Computed values

DFT (PBEsol) gives Rh2NiAl (P4/mmm) a bulk modulus of 232 GPa.

DFT (PBEsol) gives tetragonal ZrRu2Sb (P4/mmm, tetragonal) a bulk modulus of 206 GPa.

DFT (PBEsol) gives rhombohedral ScIn3O6 (R3, rhombohedral) a bulk modulus of 171 GPa.

MACE-MPA-0 (machine-learned potential) gives tetragonal Hf3CuZn2 (P4/mmm, tetragonal) a bulk modulus of 111 GPa.

DFT (PBEsol) predicts that tetragonal TiRu4 (I4/m, tetragonal) has a bulk modulus of 277 GPa.

DFT (PBEsol) predicts that monoclinic Be3Cd2STe4 (Cm, monoclinic) has a bulk modulus of 54 GPa.

DFT (r2SCAN) predicts that cubic Sc3SiC (Pm-3m, cubic) has a bulk modulus of 114 GPa.

DFT (PBEsol) predicts that monoclinic Hg3TeS2 (C2, monoclinic) has a bulk modulus of 20 GPa.